r²SCAN run on wurtzite AlN, O-B pair (O_{N}–B_{Al}), charge 0, Cs symmetry, atom: the defect's O, with 3 Al as neighbours finished: highest local vibrational mode (LVM) frequency with only this atom allowed to move = 615 1/cm, single-atom vibrational frequency along the axis of intermediate stiffness with all other atoms frozen = 591 1/cm, single-atom vibrational frequency in the softest direction with all other atoms frozen = 377 1/cm
r²SCAN run on 4H-SiC, F-Mg pair (F_{i}–Mg_{Si}), 4H polytype, charge +1, C1 but nearly Cs symmetry, atom: the defect's Mg, with 1 F, 4 C and 3 Si as neighbours (remark: the ground state's spin is unsure) finished: highest local vibrational mode (LVM) frequency with only this atom allowed to move = 529 1/cm, single-atom vibrational frequency along the axis of intermediate stiffness with all other atoms frozen = 408 1/cm, single-atom vibrational frequency in the softest direction with all other atoms frozen = 351 1/cm